Calculated properties

formula; system; functional; remark; ⁷¹Ga quadrupolar coupling constant C_Q [MHz]; quadrupole asymmetry parameter η
am-InGaZnO4; "Ga atom (bonded to 4 O; 3.14 Å from the defect) at an O vacancy (charge 0; the missing O was bonded to 2 Ga and 1 Zn; nearest metals Ga at 1.3 Å, Zn at 1.9 Å, Ga at 2.5 Å, Ga at 3.1 Å and Zn at 3.4 Å)"; r2SCAN meta-GGA; "such values missed their lab check; a learned potential made the glass; the sign means little, as η is near 1"; 17.5; 0.93